DFT results

r2SCAN+rVV10 run on bare RuAl(110), C atom (bonded to 3 C and Ru; one of 3 alike) of intact adsorbed (2,4-dimethylpentadienyl)(ethylcyclopentadienyl)ruthenium, coverage 1.00 per nm² (remark: partly dissociated, with a bond stretched by over 18%) finished: shortest bond length C-C = 1.42 Å, longest bond length C-C = 1.51 Å, bond length C-Ru = 2.23 Å, height above the adsorbate-free surface's top heavy atom = 3.0 Å
LAK on r2SCAN geometries run on low-density non-crystalline InGaZnO4 (mass density 5.24 g/cm³), O atom (neighbours Ga at 1.82 Å (which has 3 O), Zn at 2.05 Å (4 O), Zn at 2.15 Å (4 O), In at 2.53 Å (5 O); 2.06 Å from the defect) at an O vacancy (charge +1; the missing O was bonded to 2 Ga and 1 Zn; nearest metals Ga at 1.6 Å, Ga at 1.8 Å, Zn at 2.0 Å, Zn at 3.1 Å and Ga at 3.7 Å) (remark: not checked against measurements; a learned potential made the glass; this form is never the stable one in HSE06) finished: isotropic ¹⁷O hyperfine coupling = -41.0 MHz, principal ¹⁷O hyperfine value (smallest in size) = -25.8 MHz, principal ¹⁷O hyperfine value (middle in size) = -26.1 MHz, principal ¹⁷O hyperfine value (largest in size) = -71.2 MHz
RPBE//rev-vdW-DF2 run on the reaction H2* → 2 H* on Mo(110) precovered with 10.7 F per nm², 1.12 nm² cell (remark: an adsorbed state may be short-lived; the layer has a lower arrangement that the search missed) finished: activation barrier from the adsorbed reactant = 0.37 eV
PBEsol + defect scattering theory run on Al3Zr4 [P6/mmm, #191], Zr_i, having pushed one Al off its site (remark: not checked against measurements; less reliable, as a host atom has left its site) finished: residual resistivity in the dilute limit (averaged over directions) = 80.6 μΩ cm per at.%
PBEsol + Boltzmann transport with a constant mean free path run on CdCu2Ca5 [I4/mcm, #140], r2SCAN structure (remark: the same calculation in r2SCAN missed its lab check) finished: apparent carrier density from the size of the mean Hall coefficient at 295 K = 78.9 ×10²² cm⁻³, Hall mobility at 295 K per nm of mean free path = 0.0360 cm²/(V s)
r2SCAN meta-GGA run on amorphous GaZnO_x (Ga/Zn = 2/1), O atom (bonded to 2 Ga and 1 Zn at 1.81 to 2.07 Å), defect-free, quenched sample 2 (remark: such values missed their lab check; a learned potential made the glass) finished: quadrupole coupling C_Q of ¹⁷O = 5.35 MHz, field-gradient asymmetry η = 0.34
r2SCAN meta-GGA run on non-crystalline Ga2O3, 14 O atoms (those within 4 Å of the defect) at an O vacancy (charge +2; the missing O was bonded to 3 Ga; nearest metals Ga at 2.0 Å, Ga at 2.1 Å, Ga at 2.7 Å, Ga at 3.0 Å and Ga at 3.0 Å) (remark: not checked against measurements; a learned potential made the glass; without the cell's charged background, about 0.2 eV higher per unit of positive charge) finished: mean initial-state O 1s binding-energy shift (relative to the same atoms without the defect) = 0.27 eV
HSE06-D3(BJ)//r2SCAN+rVV10 run on amorphous Al2O3 slab with an areal density of 7.2 OH per nm², etch step *Al + *OH + HBr(g) → *Al-Br + H2O(g) (HBr turning OH into H2O), 1.11 nm² cell (remark: not checked against measurements; one patch of a glass that a learned potential made; the surface is metastable, as it has a lower form) finished: adsorption energy before reaction (negative if bound) = -0.54 eV, reaction energy (from the separated reactants to the separated products, at the best site found) = -0.64 eV
transition-state theory on r2SCAN+rVV10 run on clean Cu(111) surface, reaction RuO4 → RuO3* + O* at a full inhibitor layer of pyrrole (bound by pyrrole → C4H4N* + ½ H2; 4.0 per nm²), 1.48 nm² cell, gas at 10 Pa (remark: not checked against measurements; the inhibitors move aside, over an unknown barrier; the product can fall back, so it assumes a further step that takes 1 s; with estimated vibrations) finished: log10 of the net rate per site in s⁻¹, ignoring competing reactions (150 °C) = -6.6, log10 of the net rate per site in s⁻¹, ignoring competing reactions (250 °C) = -5.2, log10 of the net rate per site in s⁻¹, ignoring competing reactions (350 °C) = -4.2
PBE0-D3(BJ)//ωB97X-D3(BJ) run on reaction InF2(OH)(g) + e⁻ → InF2(g) + OH⁻(g) (remark: not checked against measurements) finished: thermochemical threshold energy at 0 K = 1.66 eV
r2SCAN+rVV10 run on short-circuited NbN(111)/Al0.67Sc0.33N(0001)/NbN(111) capacitor with a wurtzite film and Nb-terminated electrodes, 8 cation planes thick, ordered alloy with zigzag chains of the rarer cation, rock-salt NbN strained to fit the film, abrupt single-domain model, planes counted from the interface that the polarization points away from (remark: not checked against measurements; the electrode is strained by up to 5.0%) finished: out-of-plane polar cation-anion offset in cation plane 1 = 0.48 Å, out-of-plane polar cation-anion offset in cation plane 2 = 0.48 Å, out-of-plane polar cation-anion offset in cation plane 3 = 0.48 Å, out-of-plane polar cation-anion offset in cation plane 4 = 0.48 Å, out-of-plane polar cation-anion offset in cation plane 5 = 0.48 Å, out-of-plane polar cation-anion offset in cation plane 6 = 0.48 Å
B2GP-PLYP-D3(BJ)//ωB97X-D3(BJ) run on gas-phase ion-pair formation e⁻ + ZnMe(NEtMe) → Zn(NEtMe)⁺ + CH3⁻ + e⁻ (remark: not checked against measurements) finished: thermochemical threshold energy at 0 K = 10.41 eV
ωB97M-V/SMD//B3LYP-D4 run on aqueous Ti-O scission with HCl as the etching species (TiF3-OTi(OH)3 cluster for TiO2), 3 further explicit waters, etchant at 1 mol/L, its parts already together, a path on which the metal first binds the new group (remark: this method missed its lab check; includes the metal's uptake of water; the metal may hold too few waters; forms with a further bridge, which can be much lower, were left out) finished: Gibbs energy of the reactant complex relative to the separated reactants (25 °C) = -20.3 kJ/mol, Gibbs energy of the first transition state relative to the separated reactants (Ti-Cl forms, 25 °C) = -10.4 kJ/mol, Gibbs energy of the first intermediate relative to the separated reactants (with the bond whole and a new group other than water on the metal, 25 °C) = -34.3 kJ/mol, Gibbs energy of the second transition state relative to the separated reactants (H transfer, 25 °C) = -9.3 kJ/mol, Gibbs energy of the second intermediate relative to the separated reactants (with the bond whole and a new group other than water on the metal, 25 °C) = -22.8 kJ/mol, Gibbs energy of the third transition state relative to the separated reactants (Ti-O breaks, 25 °C) = 23.1 kJ/mol
HSE06 hybrid DFT run on diamond cubic Si [Fd-3m, #227], Cr_i–C_Si pair, charge 0, spin 2, about Cs symmetry, nucleus: Si with 4 Si at 2.36 Å, 3.3 Å from the atom with the most spin finished: net spin on the atom (in its Voronoi cell) = 0.017 electrons, net s spin on the atom (in its PAW sphere) = 0.004 electrons, net p spin on the atom (in its PAW sphere) = 0.002 electrons, net d spin on the atom (in its PAW sphere) = 0.002 electrons
r2SCAN meta-GGA run on Al [Fm-3m], in hydrostatic tension finished: distance between the Al-Al neighbours that the load stretches most (at 0% mean linear strain) = 2.820 Å, distance between the Al-Al neighbours that the load stretches most (at 0.8% mean linear strain) = 2.843 Å, distance between the Al-Al neighbours that the load stretches most (at 2% mean linear strain) = 2.876 Å, distance between the Al-Al neighbours that the load stretches most (at 4% mean linear strain) = 2.933 Å, distance between the Al-Al neighbours that the load stretches most (at 6% mean linear strain) = 2.989 Å, distance between the Al-Al neighbours that the load stretches most (at 8% mean linear strain) = 3.046 Å
r2SCAN with HSE06 band edges run on cubic TiSrO3 [Pm-3m, #221], Sb_Sr, in the growth that favours it most, with chemical potentials relative to the elements of 0 eV for Sb and -4.91 eV for Sr (remark: not checked against measurements) finished: formation energy with Fermi level at valence band top (charge +3) = -4.94 eV, formation energy with Fermi level at valence band top (charge +2) = -3.12 eV, formation energy with Fermi level at valence band top (charge +1) = -2.02 eV, formation energy with Fermi level in mid gap = -0.35 eV